DFT results

1. SnSi4C5 (R3m), [0001] axis strained uniaxially by +0.8%: DFT-PBE computed energy band gap 0.80 eV
2. Tl2CdGeTe4 (I-42m): HSE06@PBE computed energy band gap 0.86 eV
3. CoAl2 (P-3m1): DFT-PBE (remark: without LO-TO splitting) ω_max(Γ) 342 1/cm
4. InGa2As3 (I-4m2), +1.6% (001) biaxial strain: LAK computed energy band gap 0.83 eV